DFT-r2SCAN run on H diffusion along the coincidence interface of W(001) with TiN(001), matched at 8:9 surface cells, rotated by 45°, TiN strained by -0.2% and -0.2% (remark: this method missed its lab check; an idealized interface) finished: interstitial H Em ∥ [010] = 0.52 eV, interstitial H Em ∥ [-100] = 0.52 eV
RPBE run on H diffusion along the coincidence interface of Ru(0001) with TiN(001), matched at 16:11 surface cells, rotated by 4.3°, TiN strained by 3.1% and -0.2% (remark: the same calculation in r2SCAN missed its lab check; an idealized interface) finished: interstitial H Em ∥ [2-1-10] = 0.42 eV, interstitial H Em ∥ [01-10] = 0.42 eV
DFT-PBEsol run on H diffusion along the (10-11)[1-210] symmetric tilt grain boundary in hcp Ti (remark: the same calculation in r2SCAN missed its lab check) finished: interstitial H Em ∥ [1-210] = 0.42 eV, interstitial H Em ∥ [10-1-2] = 0.55 eV
DFT-PBEsol run on lattice diffusion of H in fcc Au (remark: the same calculation in r2SCAN missed its lab check) finished: activation energy for interstitial H migration = 0.12 eV